{"formula": "Hf4C3N", "sg": "Pm-3m", "case": "Ta substituting for Hf (next to 6 C), 1 in 16", "xc": "PBE", "remark": "doubtful", "substitutional energy [eV]": 0.50}
{"formula": "PbSn", "sg": "Pmma", "xc": "PET-OMat-S (machine-learned potential)", "formation energy [eV atom⁻¹]": 0.16}